formula & system & functional & remark & transition level below conduction band (+1/-1) [eV] \\
\hline
Cl dopant at the O site of amorphous In-Ga-O with cation ratio In:Ga = 3:1 & average over sites & DD-PBE0 & a learned potential made the glass; not checked against measurements; some sites trap no further electrons; some of its traps are shallow in r2SCAN, and may ionise in a larger cell & -0.58 \\